trigonal CaMn$_{2}$P$_{2}$ (P$\bar{3}$m1), antiferromagnetic order between adjacent (11$\bar{2}$0) planes | DFT (PBE) | electronic density of states near the Fermi level (within about 0.4 eV) 0.880 states/eV per atom | largest atomic spin magnetic moment 1.606 Bohr magnetons
NbSiC2 (P63mc) | SCAN | electronic density of states near the Fermi level (within about 0.4 eV) 0.370 states/eV per atom
trigonal Mo$_{2}$ZrN$_{3}$ (P$\bar{3}$m1) | DFT (PBEsol) | electronic density of states near the Fermi level (within about 0.4 eV) 0.547 states/eV per atom
Mo3ReS8 (Imm2), +0.75% uniaxial strain along [100] | PBE+D3(BJ) | electronic density of states near the Fermi level (within about 0.4 eV) 0.249 states/eV per atom | strain-induced change in total energy 0.480 meV per atom | uniaxial tensile stress (negative in compression) 1.234 GPa
Ta4WTiC6 (C2/m), -1.2% biaxial strain in the (100) plane | revTPSS | electronic density of states near the Fermi level (within about 0.4 eV) 0.321 states/eV per atom
orthorhombic HfZr$_{5}$Ti$_{4}$Si$_{6}$ (Amm2) | DFT (PBE) | electronic density of states near the Fermi level (within about 0.4 eV) 0.598 states/eV per atom
monoclinic Ni$_{4}$B$_{3}$ | DFT (PBEsol) | electronic density of states near the Fermi level (within about 0.4 eV) 0.447 states/eV per atom
Li6SiWSe8 (P-42m), on the lattice of Li6SiWS8 | r2SCAN meta-GGA | electronic density of states near the Fermi level (within about 0.4 eV) 0.394 states/eV per atom